Simulation summary

Formula	Space group	Case	Method	Remark	Result	measured
YLuInO2	I4mm	-	MACE-MPA-0 (machine-learned potential)	-	elastic stiffness c44 6.01 GPa; Poisson's ratio (Hill) 0.331; aggregate compressional wave velocity VP 3.461 km s⁻¹; transverse sound velocity vt of the polycrystalline aggregate 1.740 km s⁻¹; elastic Debye temperature θD 212.6 K	-
MgCd4Se4S	P1	-	PET-OMAD-S+D3(BJ) (machine-learned potential)	-	transverse sound velocity vt of the polycrystalline aggregate 1.598 km s⁻¹; elastic Debye temperature θD 181.3 K	-
Sc2ZnGeN4	I-4	-	GGA-PBEsol	-	effective mass of electrons 1.23 m_e	-
TiRh2Al3	P4/mmm	-0.75% isotropic strain within the (001) plane	HSE	-	electronic DOS in a window of about ±0.2 eV centered on the Fermi energy 0.296 states/eV per atom; strain-induced change in total energy 1.302 meV per atom; average in-plane stress (tensile positive) -1.797 GPa	-
Cs3KH3Br	Pmmm	-	r²SCAN	-	average ε∞ 2.631; n_avg (long-wavelength limit, mean over directions) 1.622	-
BeZn4Se5	I-4	-	PET-OMat-S+D3(BJ) (machine-learned potential)	-	formation enthalpy -0.7 eV per atom	-
CsTaF3	Pm-3m	-	PBEsol+D3(BJ)-ATM	doubtful: a missing or small moment may come from starting with too little spin, or none	electronic DOS in a window of about ±0.4 eV centered on the Fermi energy 0.856 states/eV per atom	-
CsTlBr2	R-3m	-	PET-OMAD-S (machine-learned potential)	-	lowest optical phonon frequency at Γ (imaginary shown as negative) 35.58 1/cm	-
Mg2CdZn3O6	P3m1	-0.8% isotropic strain within the (10-10) plane	r²SCAN	without LO-TO splitting	maximum zone-center phonon frequency (no LO-TO splitting) 639 1/cm	-
platinum diphosphide	C2/c	-	HSEsol	-	calculated electronic band gap 0.6 eV	-
HfV2C	Cmmm	-	r²SCAN	-	density 8.948 g/cm^3; mean NN distance 2.082 angstrom; lattice constant a 4.580 angstrom; b-axis length 8.045 angstrom; lattice constant c 2.945 angstrom; average V-site bond length (2 nearest neighbors) 2.013 angstrom	-
Sr3GeO5	P-43m	at 10 GPa	HSE	-	lattice constant a 5.150 angstrom; density 5.052 g/cm^3; mean NN distance 2.060 angstrom; minimum first-shell coordination distance d_min of O 1.726 angstrom; maximum first-shell O–neighbour separation r_max 2.734 angstrom; ΔV/V0 -8.725 %	-
hydrogen bromide phase III	-	at 1 GPa	rVV10	-	lowest optical phonon frequency at Γ (imaginary shown as negative) 55.36 1/cm	-
InAl3P3As	Pmm2	at 3 GPa	GGA-PBEsol	-	mean atomic volume 21 Å3/atom	-
Ir2RhAg	Pmm2	-	r²SCAN	-	ρ(300 K) 15 μΩ·cm	-
A15 Mo3Ge	-	-	GGA-PBEsol	-	formation enthalpy -0.2 eV per atom	formation enthalpy = -21 kJ/mol
TaMo4	I4/m	+3.6% biaxial strain in the (001) plane	HSEsol	without LO-TO splitting	maximum zone-center phonon frequency (no LO-TO splitting) 246 1/cm	-
Cd3HgSe4	Cm	-	Stillinger-Weber (force field)	-	maximum zone-centre phonon frequency ω_max of the modelled cell 253.7 1/cm; excess enthalpy over a mechanical mixture of P63mc CdSe and P63mc HgSe 0.095 meV per atom	-
BaRh2GeAs	I4mm	+3% isotropic strain within the (001) plane	HSE	without LO-TO splitting	maximum zone-center phonon frequency (no LO-TO splitting) 243 1/cm	-
lutetium monosilicide	Cmcm	-	GGA-PBEsol	-	formation enthalpy -0.9 eV per atom	-
Ga2GeSe	I-42d	at 8 GPa	HSE	-	lowest optical phonon frequency at Γ (imaginary shown as negative) 55.74 1/cm	-
Ga2Sb2TeS3Se2	P1	-	GGA-PBEsol	-	reciprocal of the direction-averaged inverse hole effective mass 0.491 m_e; G_VRH 10.45 GPa; Young's modulus (Voigt–Reuss–Hill average) 27.10 GPa; Poisson's ratio (Hill) 0.296; aggregate compressional wave velocity VP 2.807 km s⁻¹	-
CaFe2Si2	Fmmm	-	PBEsol+SOC	-	electronic DOS in a window of about ±0.4 eV centered on the Fermi energy 0.848 states/eV per atom; max. atomic spin moment ms 1.472 μB; maximum magnitude of the site-projected orbital moment 0.044 μB	-
Ba2ScBiO6	R-3	+1% isotropic strain within the (0001) plane	HSE	-	calculated electronic band gap 3.5 eV	-